Calculated properties

crystal & symmetry & method & result & experiment \\
\hline
cubic scandium platinum boride Sc$_2$Pt$_6$B & Fm$\bar{3}$m & PBEsol & volumetric mass density 15.69 g/cm³; density of states at the Fermi level 0.93 per eV per atom & - \\
Li2BeSiO4 & Pc & r²SCAN & volumetric mass density 2.72 g/cm³; energy above the lowest-energy combination of other phases -36 meV atom⁻¹; cohesive energy of the solid 5.70 eV/atom & density = 2.688 g/cm³ (liberite) \\
monoclinic HLa$_2$O$_2$P & Cm & r²SCAN+D4 & volumetric mass density 5.45 g/cm³; energy above the lowest-energy combination of other phases -11 meV atom⁻¹ & - \\
tetragonal As$_2$Be$_3$SiTe$_2$ & P$\bar{4}$m2 & r²SCAN & volumetric mass density 4.62 g/cm³; energy above the lowest-energy combination of other phases 19 meV atom⁻¹; cohesive energy of the solid 3.65 eV/atom & - \\
cubic cesium rubidium gold bromide Cs$_4$Rb$_4$Au$_7$Br & P$\bar{4}$3m & r²SCAN & volumetric mass density 6.47 g/cm³; energy above the lowest-energy combination of other phases 24 meV atom⁻¹ & - \\
cubic intermetallic FeCoBe$_6$ & Fm$\bar{3}$m & r²SCAN & volumetric mass density 4.10 g/cm³; cohesive energy of the solid 4.19 eV/atom; density of states at the Fermi level 0.296 per eV per atom & - \\
B3O2F5 & P21/c & r²SCAN & volumetric mass density 2.24 g/cm³; energy above the lowest-energy combination of other phases 8 meV atom⁻¹; cohesive energy of the solid 5.71 eV/atom & - \\
NaLa3Al6Th4Si6O10 & R3m & r²SCAN & volumetric mass density 5.65 g/cm³; energy above the lowest-energy combination of other phases 71 meV atom⁻¹; cohesive energy of the solid 6.04 eV/atom; density of states at the Fermi level 0.08 per eV per atom & - \\
trigonal beryllium tin telluride Be$_7$SnTe$_8$ & P3m1 & r²SCAN+rVV10 & volumetric mass density 5.25 g/cm³; energy above the lowest-energy combination of other phases 40 meV atom⁻¹; cohesive energy of the solid 3.57 eV/atom & - \\
triclinic CsO$_6$SbTi$_2$ & P$\bar{1}$ & r²SCAN & volumetric mass density 4.19 g/cm³; energy above the lowest-energy combination of other phases 26 meV atom⁻¹; cohesive energy of the solid 5.60 eV/atom & - \\
RbAu & Pm-3m & r²SCAN & volumetric mass density 6.79 g/cm³; energy above the lowest-energy combination of other phases 23 meV atom⁻¹ & density = 6.78 g/cm³ (CsCl type) \\
monoclinic potassium tantalum ruthenium telluride KTa$_2$RuTe$_3$ & Pm & vdW-DF3-opt2 & volumetric mass density 7.91 g/cm³; energy above the lowest-energy combination of other phases 17 meV atom⁻¹; density of states at the Fermi level 0.25 per eV per atom & - \\
double perovskite Ba2NiMoO6 & Fm-3m & r²SCAN+U & volumetric mass density 6.64 g/cm³; energy above the lowest-energy combination of other phases -23 meV atom⁻¹ & - \\
orthorhombic intermetallic Ta$_3$Ru$_5$ & Pbam & r²SCAN & volumetric mass density 14.29 g/cm³; energy above the lowest-energy combination of other phases -47 meV atom⁻¹; cohesive energy of the solid 7.32 eV/atom; density of states at the Fermi level 0.34 per eV per atom & - \\
monoclinic LiO$_8$Sb$_3$ & P2$_1$/c & r²SCAN & volumetric mass density 6.10 g/cm³; energy above the lowest-energy combination of other phases -58 meV atom⁻¹; cohesive energy of the solid 4.28 eV/atom & - \\
orthorhombic C$_2$Ca$_3$Si$_2$ & Cmcm & HSE06 & volumetric mass density 2.32 g/cm³; energy above the lowest-energy combination of other phases 54 meV atom⁻¹ & - \\